Task: estimate the r2SCAN result for orthorhombic Ti2N2S in Cmc2_1 (-1% uniaxial strain along [001]).
Answer: volume per atom 17.9 Å³ per atom